First-principles data

clean TiN (100) facet, reaction MoCl5 → MoCl4* + Cl* at a full inhibitor layer of benzaldehyde (bound by benzaldehyde → benzaldehyde*; 2.2 per nm²), less one molecule per cell,, simulation cell cross-section 1.78 nm² / r2SCAN+rVV10 (remark: an unconfirmed saddle; other bonds change too; the inhibitors move aside, over an unknown barrier) / reacting Mo-Cl distance at the transition state 3.42 Å / reacting Cl-Ti distance at the transition state 2.47 Å
Mo(110) (clean surface), reaction MoCl5 → MoCl4* + Cl* at a full inhibitor layer of FC6H4NH2 (bound by FC6H4NH2 → C6H5NF* + ½ H2; 2.6 per nm²), less one molecule per cell,, simulation cell cross-section 1.54 nm² / r2SCAN+rVV10 / reacting Mo-Cl distance at the transition state (shorter of two) 2.54 Å / reacting Mo-Cl distance at the transition state (longer of two) 2.91 Å / reacting Mo-Mo distance at the transition state 3.20 Å
Rh(111) (clean surface), reaction MoCl5 → MoCl4* + Cl* at a full inhibitor layer of aniline (bound by aniline → C6H6N* + ½ H2; 3.0 per nm²), less one molecule per cell,, simulation cell cross-section 0.99 nm² / r2SCAN+rVV10 (remark: other bonds change too; r2SCAN+rVV10's magnetism here may be an artefact; the inhibitors move aside, over an unknown barrier) / reacting Mo-Cl distance at the transition state 2.76 Å / reacting Mo-Rh distance at the transition state 2.60 Å / reacting Cl-Rh distance at the transition state 2.71 Å
Ru(10-10) (clean surface), reaction MoO2Cl2 → MoO2Cl* + Cl* at a full inhibitor layer of (dimethylamino)trimethylsilane (bound by SiMe3(NMe2) → SiC5H14N* + ½ H2; 2.2 per nm²), less one molecule per cell,, simulation cell cross-section 0.92 nm² / r2SCAN+rVV10 (remark: r2SCAN+rVV10's magnetism here may be an artefact) / reacting Mo-Cl distance at the transition state 2.98 Å / reacting Mo-Ru distance at the transition state 2.61 Å / reacting Cl-Ru distance at the transition state 2.43 Å
Pt(111) (clean surface), reaction MoO2Cl2 → MoO2Cl* + Cl* at a full inhibitor layer of acetic acid (bound by AcOH → C2H3O2* + ½ H2; 7.2 per nm²), less one molecule per cell,, simulation cell cross-section 1.67 nm² / r2SCAN+rVV10 (remark: an inhibitor lifts off the surface, over an unknown barrier; includes a rearrangement of the surface; the inhibitors move aside, over an unknown barrier) / reacting Mo-Cl distance at the transition state 3.34 Å / reacting Cl-Pt distance at the transition state 2.41 Å
bare W(110), reaction MoCl5 → MoCl4* + Cl* at a full inhibitor layer of 1,2-ethanedithiol (bound by ethanedithiol → C2H5S2* + ½ H2; 3.4 per nm²), less one molecule per cell,, 1.48 nm² cell / r2SCAN+rVV10 (remark: an unconfirmed saddle; other bonds change too; the inhibitors move aside, over an unknown barrier) / reacting Mo-Cl distance at the transition state 3.54 Å / reacting Mo-W distance at the transition state 2.92 Å / reacting Cl-W distance at the transition state 2.37 Å
Cu(110) (clean surface), reaction MoCl5 → MoCl4* + Cl* at a full inhibitor layer of (dimethylamino)trimethylsilane (bound by SiMe3(NMe2) → SiC5H14N* + ½ H2; 1.9 per nm²), simulation cell cross-section 1.08 nm² / r2SCAN+rVV10 (remark: an unconfirmed saddle; the inhibitors move aside, over an unknown barrier) / reacting Mo-Cl distance at the transition state 4.41 Å / reacting Mo-Cu distance at the transition state 2.75 Å / reacting Cl-Cu distance at the transition state 3.18 Å